Computed values

Crystal & Space group & System & Method & Remark & Result & measured \\
\hline
FeLi2Te2 & No. 115 & (001) biaxial strain, ε = -1% & DFT-PBE & not the ground state & mean atomic volume 25.6 Å^3/atom & - \\
Sc5BN6 & No. 156 & - & DFT-r2SCAN & - & calculated smallest direct gap 2.188 eV & - \\
Cu7AgO4 & No. 10 & (010) biaxial strain, ε = +1.5% & DFT-PBEsol & - & a-axis lattice constant 4.359 Å; b 5.586 Å; cell parameter along the c axis 6.585 Å; ρ 6.472 g cm⁻³; mean nearest-neighbour (NN) spacing 1.862 Å; shortest bond length from Cu to its first coordination sphere 1.828 Å & - \\
ordered In0.5Al0.5N & No. 156 & - & DFT-HSE06 & - & calculated bandgap energy 2.05 eV & In0.5Al0.5N (alloy, wurtzite, P63mc): optical gap 2.56 eV (film, sputtered on sapphire, degenerate n-type 10^20-10^21 cm-3, Burstein-Moss shifted) \\
SnIn2Se4 & - & sheet & DFT-r2SCAN & - & density of states within about 0.2 eV of the Fermi energy 0.264 states/eV per atom & - \\
WMo3S4Te4 & P3m1 & -2.25% uniaxial strain along [11-20] & rev-vdW-DF2 & - & mean atomic volume 21.2 Å^3/atom & - \\
AlIn3N3As & No. 47 & - & DFT (LDA) & - & density of states within about 0.2 eV of the Fermi energy 0.143 states/eV per atom & - \\
Bi2Pb2Te5 & No. 164 & - & rev-vdW-DF2 & - & mean atomic volume 35.3 Å^3/atom & - \\
KLaTi2O6 & Pmm2 & +5.4% shear strain between [001] and [010] & DFT-PBE & doubtful & hole eff. mass (directional harmonic avg.) 1.160 mₑ & - \\
Co4La3SrP4 & No. 99 & - & DFT-PBE & - & a-axis lattice constant 3.846 Å; cell parameter along the c axis 17.32 Å & - \\
AlYIn2Sc2N6 & No. 8 & - & DFT-PBE & doubtful & hole eff. mass (directional harmonic avg.) 2.717 mₑ & - \\
GeHfO3 & I4/m & - & SevenNet-0 (machine-learned potential) & - & lowest zone-center optical phonon frequency (negative if imaginary) -172.1 cm⁻¹ & - \\
SnK2Cl6 & No. 225 & - & DFT-PBE & doubtful & hole eff. mass (directional harmonic avg.) 1.197 mₑ & - \\
Li2PbGeS4 & I-4 & on the lattice of Li2PbGeSe4 & HSE06@PBE & - & calculated smallest direct gap 2.623 eV & - \\
Rb4FeSbCl12 & P4/mmm & -3% biaxial strain in the (001) plane, other dimensions held & DFT (LDA) & - & density of states within about 0.4 eV of the Fermi energy 0.284 states/eV per atom; spin polarisation of the electronic states near the Fermi level 10.57 %; maximum local spin moment 3.809 Bohr magnetons & - \\
YB2C2 & No. 127 & - & DFT-r2SCAN & - & density of states within about 0.2 eV of the Fermi energy 0.173 states/eV per atom & - \\
Li2CuF3 & No. 71 & pressurized to 4.5 GPa & HSE06+D3(BJ) & - & calculated smallest direct gap 3.734 eV & - \\
ZrHf2Ge2O10 & No. 160 & - & vdW-DF & doubtful: it includes the strain energy of another functional's geometry & heat of formation -2.47 eV per atom & - \\
Co3Mo & No. 221 & - & DFT-PBE & - & magnetization M 0.16 Bohr magnetons per atom & - \\
ordered Sn0.5Si0.5O2 & No. 3 & pressurized to 6 GPa & HSE06@PBE & - & calculated bandgap energy 3.67 eV & - \\
WC-type NbN & - & under +2.25% shear between [0001] and [1-100] & PBE+SOC & - & density of states within about 0.2 eV of the Fermi energy 0.118 states/eV per atom & - \\
ordered Sc0.625Al0.375N & No. 166 & - & DFT-r2SCAN & - & a-axis lattice constant 3.079 Å; cell parameter along the c axis 59.97 Å; ρ 4.228 g cm⁻³; mean nearest-neighbour (NN) spacing 2.153 Å; shortest bond length from N to its first coordination sphere 2.103 Å; largest N–ligand distance in the first coordination shell 2.217 Å & - \\
SiGeP2O & No. 4 & (010) biaxial strain, ε = +0.5% & DFT-PBEsol & - & calculated bandgap energy 1.04 eV & - \\
Mo2W2Se7Te & No. 156 & - & DFT-PBE & - & calculated bandgap energy 0.69 eV & - \\